Computed values

According to HISS, a Si dangling bond (backed by two Si and one O) with P in place of the Si near the interface of SiO2 on Si0.75Ge0.25(001) strained to Si (at a depth of 0.8 Å in the Si0.75Ge0.25 from interface 2) (remark: one site in one model; shallow levels aren't counted) has a charge state stable throughout the band gap of Si0.75Ge0.25 of 0.00 e.

According to HISS, B on Si's site with added H near the interface of pseudomorphic Si0.75Ge0.25 on Si(001) (7.5 Å into the Si from interface 1) (remark: one site in one model; shallow levels aren't counted) has a charge state stable throughout the band gap of Si0.75Ge0.25 of 0.00 e.